First-principles data

[HSE06] W2TiSiC4 (P3m1, trigonal), biaxially strained by -1% in the (0001) plane: density of states N(E) averaged over approximately E_F ± 0.2 eV = 0.346 states/eV per atom, strain energy = 2.783 meV atom⁻¹, average in-plane stress (σ_xx + σ_yy)/2 (tensile > 0) = -3.715 GPa
[PBEsol] HgMg5S4Te2 (R3, rhombohedral): elastic stiffness coefficient c13 = 33.33 GPa, elastic stiffness coefficient c33 = 64.45 GPa, elastic stiffness coefficient c44 = 13.16 GPa, Poisson's ratio (Voigt–Reuss–Hill average) = 0.359, polycrystalline longitudinal elastic wave velocity v_l = 4.162 km s⁻¹, transverse elastic wave velocity in the polycrystal = 1.952 km s⁻¹
[HSE06] Mg2SnGeAs4 (I-4, tetragonal) (remark: doubtful: it includes the strain energy of another functional's geometry): ΔH_mix relative to MgGeAs2 (I-42d) and MgSnAs2 (I-42d) = 3.446 meV atom⁻¹
[PBEsol] Mg5S4Te (I-4m2, tetragonal): V/N = 24.4 Å3/atom
[HSE06] CdMgZnTe3 (Cc, monoclinic): theoretical E_g = 2.28 eV
[PBEsol] CaZrV2O8 (I-4m2): lowest zone-center optical phonon frequency (negative if imaginary) = 85.53 cm^-1, mean phonon thermal conductivity κ_ph at a temperature of 300 K = 5.954 W/mK, lattice thermal conductivity parallel to c (300 K) = 7.364 W/mK, κ_l,avg (300 K, no isotope scattering) = 5.973 W/mK
[PBEsol] MgHf3N4 (Pm-3m, cubic): density of states N(E) averaged over approximately E_F ± 0.2 eV = 0.150 states/eV per atom
[LDA] C3ClN (P2_1/m, monoclinic): theoretical E_g = 3.80 eV
[MACE-MPA-0 (machine-learned potential)] SrPtTeO6 (P312, trigonal), -4.5% (0001) biaxial strain, out-of-plane dimension fixed: strain energy = 59.12 meV atom⁻¹, average in-plane stress (σ_xx + σ_yy)/2 (tensile > 0) = -16.13 GPa
[HSE06] InBNP (R3m, rhombohedral): theoretical lowest direct bandgap = 0.928 eV, directionally averaged hole effective mass (harmonic mean) = 0.297 mₑ
[r²SCAN] Rb3AuI2 (I4/mmm, tetragonal): lowest zone-center optical phonon frequency (negative if imaginary) = 18.45 cm^-1, ⟨ε_∞⟩ = 2.910, static refractive index n(0) averaged over directions = 1.706, Δn (n_e − n_o) = -0.007
[PET-OMAD-S (machine-learned potential)] Sn4BN3 (Pm-3m): E_f = 0.42 eV per atom
[PET-OMat-S (machine-learned potential)] Ba2SrMgZn2Se6 (C2/m, monoclinic): lowest zone-center optical phonon frequency (negative if imaginary) = 45.91 cm^-1
[PET-OMAD-S (machine-learned potential)] Na8Se3S (Pm-3m, cubic): transverse elastic wave velocity in the polycrystal = 2.438 km s⁻¹, Debye temperature Θ_D from the average sound velocity = 275.2 K
[r²SCAN] CuHg2TlTe4 (Cm): lowest zone-center optical phonon frequency (negative if imaginary) = 18.52 cm^-1
[mBEEF] Ba2Cu2CoO2Se2 (I4/mmm, tetragonal): theoretical E_g = 0.00 eV
[PET-OMAD-S+D3(BJ) (machine-learned potential)] HfSn2S6 (R-3, rhombohedral) (remark: without LO-TO splitting): highest Γ-point phonon frequency = 331 cm^-1
[HSE06] Cd3In2GaP3Se3 (Cm), at 1 GPa (remark: without LO-TO splitting): highest Γ-point phonon frequency = 356 cm^-1
[GFN1-xTB (tight binding)] Mo2SSe3 (C2/m, monoclinic) (remark: doubtful: it relaxed to a cell whose proportions differ from the given one's by over 8%): V/N = 19.7 Å3/atom
[PET-MAD-S 1.6+D3(BJ) (machine-learned potential)] KLiSnS2 (C2/m, monoclinic), under 2 GPa: lowest zone-center optical phonon frequency (negative if imaginary) = 32.62 cm^-1
[PET-MAD-S 1.6 (machine-learned potential)] CdMg3S2Te2 (Pm, monoclinic): G_VRH = 16.85 GPa, Hill Young's modulus E_H = 44.84 GPa, Poisson's ratio (Voigt–Reuss–Hill average) = 0.331, polycrystalline longitudinal elastic wave velocity v_l = 4.249 km s⁻¹, transverse elastic wave velocity in the polycrystal = 2.136 km s⁻¹, Debye temperature Θ_D from the average sound velocity = 233.8 K
[OFR2] Ti2VAu (P4_2/mmc, tetragonal): E_f = -0.28 eV per atom
[PBEsol+DMFT] Ni7Cu (Fm-3m, cubic), cell parameters taken from Ni7Ag: maximum PM-phase persistent d-shell moment = 0.381 Bohr magnetons, largest instantaneous d-shell magnetic moment = 1.039 Bohr magnetons, quasiparticle mass renormalisation = 2.578
[r²SCAN] SnPb3Ge4 (P3m1, trigonal): lowest zone-center optical phonon frequency (negative if imaginary) = 16.03 cm^-1